{"formula": "cubic BAs", "sg": "F-43m", "case": "sodium-on-boron substitution (NaB), charge -2, Na relaxed off the site, like an interstitial beside a vacancy", "xc": "PBEsol", "remark": "from a small supercell, whose images affect the defect strongly", "distance from Na to B (the 3 nearest B among the neighbors of Na and of its starting site) [Å]": 2.35, "distance from Na to As (the 3 nearest As among the neighbors of Na and of its starting site) [Å]": 2.37, "distance from Na to As (the 4th to 6th nearest As among the neighbors of Na and of its starting site) [Å]": 2.69, "distance from Na to As (the 7th nearest As among the neighbors of Na and of its starting site) [Å]": 3.49}